{"compound": "Si4TaTi2Zr", "space_group": "Pmmm", "system": "under 2 GPa", "method": "DFT-r2SCAN", "D(E) averaged from about 0.2 eV below to about 0.2 eV above EF [states/eV per atom]": 0.494}
{"compound": "L12 Al3Lu", "space_group": "Pm-3m", "system": "+2% equibiaxial strain in (001), other strain components zero", "method": "WC", "D(E) averaged from about 0.2 eV below to about 0.2 eV above EF [states/eV per atom]": 0.357}
{"compound": "InSb3Se3Te3", "space_group": "Cm", "method": "PBE+D3(BJ)", "remark": "doubtful", "D(E) averaged from about 0.2 eV below to about 0.2 eV above EF [states/eV per atom]": 0.039}
{"compound": "CrN2Ta", "space_group": "Imm2", "method": "DFT-PBE", "D(E) averaged from about 0.2 eV below to about 0.2 eV above EF [states/eV per atom]": 0.564, "average vF [10⁵ m/s]": 2.607}